{"compound": "Y3SbO7", "space_group": "Cmcm", "method": "r2SCAN", "density ρ [g/cm3]": 5.72, "energy above the convex hull of competing phases [meV per atom]": -53, "cohesive energy (E_coh) [eV per atom]": 6.41}
{"compound": "YPt2Si2", "space_group": "I4/mmm", "method": "r2SCAN+rVV10, from the Fermi surface", "direction-averaged plasma frequency [eV]": 5.21}
{"compound": "lithium aluminide (LiAl)", "space_group": "Pm-3m", "method": "r2SCAN", "density ρ [g/cm3]": 1.84, "energy above the convex hull of competing phases [meV per atom]": 108, "cohesive energy (E_coh) [eV per atom]": 2.67, "DOS at the Fermi level [per eV per atom]": 0.23, "measured": "LiAl (δ, cubic, Fd-3m): density 1.725 g/cm³"}
{"compound": "Ti6IrGa (201) surface", "space_group": "Pm-3", "method": "LDA", "surface energy [J m⁻²]": 2.4}
{"compound": "orthorhombic sodium metatantalate", "space_group": "Pnma", "method": "HSE06", "calculated direct band gap [eV]": 4.17, "bandgap calculated with spin–orbit coupling (SOC) [eV]": 4.06, "density ρ [g/cm3]": 7.12, "energy above the convex hull of competing phases [meV per atom]": -51, "measured": "band gap 4.0 eV (perovskite, powder, solid-state synthesis at 850 °C), band gap 4.0 eV (orthorhombic perovskite), density 7.127 g/cm³ (single crystal)"}
{"compound": "Li10BaMg2", "space_group": "Fmmm", "method": "r2SCAN", "cell volume per atom [Å^3/atom]": 25}
{"compound": "zinc-blende cadmium(II) telluride", "space_group": "F-43m", "system": "temperature: 300", "method": "HSE06", "lattice thermal conductivity along the most conductive direction at room temperature from the Boltzmann transport equation with HSE06 [W m-1 K-1]": 6.84, "κL,avg (300 K, isotopically pure, BTE, HSE06) [W m-1 K-1]": 6.97, "relative contribution of four-phonon processes to the scattering of heat-carrying modes at room temperature, from the Boltzmann transport equation with HSE06 [%]": 23.4, "cutoff MFP giving half of the total lattice thermal conductivity at room temperature by the BTE with the HSE06 hybrid functional [nm]": 184.6, "lattice thermal conductivity κa at room temperature (Boltzmann transport, HSE06 hybrid functional) [W m-1 K-1]": 6.84, "κph,b (300 K, HSE06 BTE) [W m-1 K-1]": 6.84, "measured": "thermal conductivity 5.9 W/(m K) (300 K)"}
{"compound": "SrWN3", "space_group": "P21/c", "system": "(010) surface", "method": "r2SCAN+rVV10", "surface energy [J m⁻²]": 0.9}
{"compound": "Hf2CoIn", "space_group": "C2/m", "method": "r2SCAN", "average interband ε2 from 800 to 2500 nm": 35.4, "mean absorption cross section per unit volume of a small sphere in water at wavelengths from 700 to 1350 nm [μm² per μm³]": 5.3, "mean absorption cross section per unit volume of a small sphere in water at wavelengths from 400 to 700 nm [μm² per μm³]": 14.9}
{"compound": "Li2WO4", "space_group": "Fd-3m", "system": "temperature: 600, bands: hse06, carriers: electrons, doping: 19", "method": "strained cells' stresses (r2SCAN+U)", "longitudinal elastic constant supplied to AMSET [GPa]": 124}
{"compound": "ordered AgAlTe1.5Se0.5", "space_group": "C2", "method": "HSEsol", "calculated direct band gap [eV]": 2.01, "bandgap calculated with spin–orbit coupling (SOC) [eV]": 1.85, "density ρ [g/cm3]": 5.38, "energy above the convex hull of competing phases [meV per atom]": 11}
{"compound": "Ca3CuON2", "space_group": "P4/mmm", "method": "r2SCAN, from the optical spectrum", "intraband plasma frequency [eV]": 2.05}